Calculated properties

r2SCAN+rVV10 with HSE06 band edges predicts that La substituting for Pb (La_Pb) in α-PbO (remark: further charges may be stable) has a (+1/0) CTL above the VBM of 1.87 eV and a donor ionization energy (+1/0) of 0.02 eV. r2SCAN with HSE06 band edges predicts that Al substituting for Hf (Al_Hf) in yavapaiite-type BaHf(PO4)2 (remark: further charges may be stable) has an acceptor ionization energy (0/-1) of 1.85 eV and a (0/-1) CTL below the CBM of 4.97 eV. DD-RSH-CAM gives S substituting for O (S_O) in Sr2(NO3)(OH)3 [No. 189] (3f site at (0.81, 0, 0)) a (+2/0) CTL above the VBM of 3.33 eV and a (+2/0) CTL below the CBM of 4.20 eV. HSE06 gives Cr on Ga's site in perovskite YGaO3 [Pnma] an acceptor ionization energy (0/-1) of 5.30 eV and a (0/-1) CTL below the CBM of 0.51 eV.